compound  method  remark  ΔHTS (298 K, singlet, step 2 of 2, vs. separated reactants) [kJ mol⁻¹]
the gas-phase silylation IrCl(CO)3 + SiHCl3 → Ir(SiCl3)(CO)3 + HCl  r2SCAN-D4//ωB97X-D3(BJ)  not checked against measurements  30.9